Calculated properties

At the r²SCAN level, tetragonal Ba2UO2I2F4 (I4/mmm, no. 139) shows a crystal density of 5.65 g/cm³, an energy relative to competing phases of 40 meV/atom and a cohesive energy per atom of 5.23 eV per atom.

At the r²SCAN, for the best-conducting or the mean polarisation level, orthorhombic Ca2ZnGa2 (Cmcm, no. 63) shows a lowest plasmon energy ħω_p (highest-conductivity or averaged polarization) of 12.48 eV.

According to HSE, monoclinic Cs2PbGeCl6 (Pc, no. 7) has a theoretical E_g^dir of 2.71 eV.

At the r²SCAN level, rhombohedral NaSbO3 (sodium antimonate) (R-3c, no. 167) shows a maximum eigenvalue of the hole effective-mass tensor of 4.28 mₑ, an energy separation between the highest and second-highest valence bands at the VBM k-point of 0.00 eV, a smallest vertical energy difference between the electron band and the next band near the CB edge of 5.00 eV and a minimum splitting between the top two valence bands near the VBM of 0.00 eV.